Calculated properties

Crystal  Symmetry  Method  Result
calcium lanthanum copper selenide Ca₂LaCuSe₄  Cmcm  r2SCAN + SOC  valence-band spin splitting Δv 0.00 meV; coefficient α of the SOC-induced valence-band spin splitting 0.00 eV Å; spin splitting of the conduction band 0.00 meV; conduction-band spin-splitting coefficient α 0.00 eV Å
CdMoPoO₆  P4̄2₁m  r2SCAN + SOC  valence-band spin splitting Δv 0.00 meV; spin splitting of the conduction band 39 meV; conduction-band spin-splitting coefficient α 0.41 eV Å
YAgOTe  P4/nmm  r2SCAN + SOC  valence-band spin splitting Δv 0.00 meV; coefficient α of the SOC-induced valence-band spin splitting 0.00 eV Å; spin splitting of the conduction band 0.00 meV; conduction-band spin-splitting coefficient α 0.00 eV Å
arsenic(II) sulfide  Pbcn  r2SCAN + SOC  valence-band spin splitting Δv 0.00 meV; coefficient α of the SOC-induced valence-band spin splitting 0.00 eV Å; spin splitting of the conduction band 0.00 meV; conduction-band spin-splitting coefficient α 0.00 eV Å
lithium triniobate  P2₁/c  r2SCAN + SOC  valence-band spin splitting Δv 0.00 meV; coefficient α of the SOC-induced valence-band spin splitting 0.00 eV Å; spin splitting of the conduction band 0.00 meV; conduction-band spin-splitting coefficient α 0.00 eV Å
P5N5Br10  P-1  r2SCAN + SOC  valence-band spin splitting Δv 0.00 meV; coefficient α of the SOC-induced valence-band spin splitting 0.00 eV Å; spin splitting of the conduction band 0.00 meV; conduction-band spin-splitting coefficient α 0.00 eV Å
K2Al2H2O3  C2/m  r2SCAN + SOC  valence-band spin splitting Δv 0.00 meV; coefficient α of the SOC-induced valence-band spin splitting 0.00 eV Å; spin splitting of the conduction band 0.00 meV; conduction-band spin-splitting coefficient α 0.00 eV Å
SnSi₂S₆  C2/c  r2SCAN + SOC  valence-band spin splitting Δv 0.00 meV; coefficient α of the SOC-induced valence-band spin splitting 0.00 eV Å; spin splitting of the conduction band 0.00 meV; conduction-band spin-splitting coefficient α 0.00 eV Å
lanthanum silver titanium oxide LaAgTiO₄  P4/nmm  r2SCAN + SOC  valence-band spin splitting Δv 0.00 meV; coefficient α of the SOC-induced valence-band spin splitting 0.00 eV Å; spin splitting of the conduction band 0.00 meV; conduction-band spin-splitting coefficient α 0.00 eV Å
rubidium magnesium cadmium arsenide Rb₂MgCdAs₂  P4̄m2  r2SCAN + SOC  valence-band spin splitting Δv 0.00 meV; spin splitting of the conduction band 0.00 meV
Cs3RbV2O7  C2/m  r2SCAN + SOC  valence-band spin splitting Δv 0.00 meV; coefficient α of the SOC-induced valence-band spin splitting 0.00 eV Å; spin splitting of the conduction band 0.00 meV; conduction-band spin-splitting coefficient α 0.00 eV Å
arsenious oxide  P2₁  r2SCAN + SOC  valence-band spin splitting Δv 0.00 meV; spin splitting of the conduction band 42 meV